* RhAl/Ga0.67Sc0.33N/RhAl stack in short circuit ((0001)-oriented wurtzite film, Al-terminated (001) electrodes), 8 cation planes thick, ordered alloy with zigzag chains of the rarer cation, CsCl-type RhAl strained to fit the film, abrupt single-domain model, planes numbered from the interface P points away from: r2SCAN+rVV10 (remark: not checked against measurements) out-of-plane polar off-centering of cations relative to anions in cation plane 7 0.60 angstrom, out-of-plane polar off-centering of cations relative to anions in cation plane 8 0.65 angstrom
* a shorted capacitor of wurtzite AlN (0001) between O-ended IrO2(101) electrodes, 8 cation planes thick, rutile IrO2 strained to fit the film, single domain, polarized from bottom to top, with one N vacancy in the outermost layer at the top interface, one per 50 Å², neutral cell, planes counted from the interface that the polarization points away from: r2SCAN+rVV10 (remark: not checked against measurements; an electrode reconstructed) out-of-plane polar off-centering of cations relative to anions in cation plane 7 0.59 angstrom, out-of-plane polar off-centering of cations relative to anions in cation plane 8 0.63 angstrom
* a shorted capacitor of wurtzite Al0.67Sc0.33N (0001) on Pt(111) and under W(110), 8 cation planes thick, ordered alloy with zigzag chains of the rarer cation, fcc Pt and bcc W strained to fit the film, abrupt single-domain model, polarized away from the top interface, planes counted from the interface that the polarization points away from: r2SCAN+rVV10 (remark: not checked against measurements; an electrode reconstructed) out-of-plane polar off-centering of cations relative to anions in cation plane 7 0.54 angstrom, out-of-plane polar off-centering of cations relative to anions in cation plane 8 0.59 angstrom
* tetragonal P4mm PbTiO3(001) ferroelectric capacitor with Al(001) electrodes under short-circuit boundary conditions, 16 cation planes, TiO2/PbO terminated (bottom/top), fcc Al electrodes strained to the film, abrupt monodomain model, P pointing toward the top interface, planes counted from the interface P points away from: r2SCAN+rVV10 (remark: not checked against measurements) out-of-plane polar off-centering of cations relative to anions in cation plane 7 0.37 angstrom, out-of-plane polar off-centering of cations relative to anions in cation plane 8 0.53 angstrom, out-of-plane polar off-centering of cations relative to anions in cation plane 9 0.37 angstrom, out-of-plane polar off-centering of cations relative to anions in cation plane 10 0.53 angstrom, out-of-plane polar off-centering of cations relative to anions in cation plane 11 0.37 angstrom, out-of-plane polar off-centering of cations relative to anions in cation plane 12 0.53 angstrom
* TiN/Al0.67Sc0.33N/TiN stack in short circuit ((0001)-oriented wurtzite film, Ti-terminated (111) electrodes), 8 cation planes thick, ordered alloy with zigzag chains of the rarer cation, rock-salt TiN strained to fit the film, single domain, with 1/3 F added for each outermost cation at its top interface, polarized away from the top interface, planes counted from the interface that the polarization points away from: r2SCAN+rVV10 (remark: not checked against measurements; the electrode is strained by up to 5.6%; an interface reacted) out-of-plane polar off-centering of cations relative to anions in cation plane 7 0.53 angstrom, out-of-plane polar off-centering of cations relative to anions in cation plane 8 0.57 angstrom
* tetragonal P4mm PbZr0.5Ti0.5O3(001) ferroelectric capacitor with Au(001) electrodes under short-circuit boundary conditions, 17 cation planes thick, ending in (Zr,Ti)O2, ordered alloy, fcc Au strained to fit the film, abrupt single-domain model, planes counted from the interface that the polarization points away from: r2SCAN+rVV10 (remark: not checked against measurements) out-of-plane polar off-centering of cations relative to anions in cation plane 7 0.32 angstrom, out-of-plane polar off-centering of cations relative to anions in cation plane 8 0.42 angstrom, out-of-plane polar off-centering of cations relative to anions in cation plane 9 0.32 angstrom, out-of-plane polar off-centering of cations relative to anions in cation plane 10 0.42 angstrom, out-of-plane polar off-centering of cations relative to anions in cation plane 11 0.32 angstrom, out-of-plane polar off-centering of cations relative to anions in cation plane 12 0.42 angstrom
* shorted MIM capacitor with a wurtzite Ga0.67Sc0.33N(0001) dielectric and Pd(111) electrodes, 8-cation-layer monodomain film, minority cations ordered in zigzag chains, sharp interfaces, fcc Pd electrodes strained to the film lattice, layer index increasing in the direction of the polarization: r2SCAN+rVV10 (remark: not checked against measurements) out-of-plane polar off-centering of cations relative to anions in cation plane 7 0.58 angstrom, out-of-plane polar off-centering of cations relative to anions in cation plane 8 0.63 angstrom